CaMgTl$_{2}$Br$_{3}$Cl$_{3}$ in P1; PBEsol; hole mass (harmonic mean over directions): 1.450 m_e; shear modulus (Hill average): 10.82 GPa; Young's modulus (Hill average): 28.56 GPa; highest zone-centre vibration of the computed cell: 294.2 cm⁻¹; energy of mixing from CaMgTl2Cl6 and CaMgTl2Br6 in the R-3 structure: -3.837 meV/atom; Poisson's ratio (Hill average): 0.320
SrInGaSe$_{4}$ in I222; r²SCAN; hole mass (harmonic mean over directions): 0.770 m_e; highest zone-centre vibration of the computed cell: 265.5 cm⁻¹; energy of mixing from SrIn2Se4 and SrGa2Se4 in the I422 structure: 2.828 meV/atom
K$_{2}$Li$_{4}$AsSb in Pmm2; WC; hole mass (harmonic mean over directions): 0.331 m_e
NaTlSe$_{2}$ in R-3m; revTPSS (remark: doubtful: the gap is so narrow that the bands may be inverted); hole mass (harmonic mean over directions): 0.919 m_e